{"formula": "Rb2PtH4", "sg": "P42/mnm", "xc": "HSE", "calculated bandgap [eV]": 4.45}
{"formula": "AuK₂O₂", "sg": "I4/mmm", "xc": "r²SCAN", "calculated bandgap [eV]": 0.21}
{"formula": "GaMgY₄Zn₂", "sg": "R3̄m", "xc": "r²SCAN", "E_f [eV atom⁻¹]": -0.39}
{"formula": "CsGaO₂", "sg": "Pbca", "xc": "r²SCAN with spin–orbit coupling", "r²SCAN energy gap with spin-orbit interaction [eV]": 3.96}
{"formula": "Fe₃TaV₂", "sg": "P4/mmm", "xc": "r²SCAN", "E_f [eV atom⁻¹]": -0.04}
{"formula": "RbAgCu2I4", "sg": "I222", "xc": "r²SCAN+rVV10", "m_e* along a [m_0]": 0.29, "m_e*[010] [m_0]": 0.53, "effective mass of electrons along the crystallographic c axis [m_0]": 0.57}
{"formula": "Cu₁₀InSr", "sg": "Pmmm", "xc": "r²SCAN", "intensity reflection coefficient at 450 nm [%]": 59, "intensity reflection coefficient at 550 nm [%]": 65, "intensity reflection coefficient at 633 nm [%]": 70, "intensity reflection coefficient at 650 nm [%]": 72}
{"formula": "Ta2V3Sn", "sg": "P63/mmc", "xc": "r²SCAN", "abs(C_Q) for V [MHz]": 2.67, "frequency of the uppermost V NQR line [MHz]": 0.522, "main component V_zz of the EFG tensor at Sn [×10²¹ V/m²]": -9.93, "(V_xx − V_yy)/V_zz at the Sn site": 0.00}
{"formula": "O₄SbSn", "sg": "I4₁md", "xc": "r²SCAN", "total DOS at the Fermi energy calculated with SOC [per eV per atom]": 0.10}
{"formula": "GeRhS₃", "sg": "P2₁/m", "xc": "r²SCAN+rVV10", "mean Bader atomic volume of rhodium [Å^3]": 13.8, "mean Bader atomic volume of germanium [Å^3]": 13.4, "mean Bader atomic volume of sulfur [Å^3]": 21.5}
{"formula": "antifluorite K₂Se", "xc": "GW (G₀W₀@r²SCAN)", "calculated bandgap [eV]": 4.09}
{"formula": "CuNa₂O₁₂P₄", "sg": "C2/c", "xc": "r²SCAN shifted to the HSE06 gap", "long-wavelength index of refraction": 1.53, "high-frequency dielectric constant": 2.34, "optical constant n at 589 nm": 1.54, "static electronic birefringence": 0.047, "birefringence at a wavelength of 589 nm": 0.052, "Abbe number (ν_d)": 76}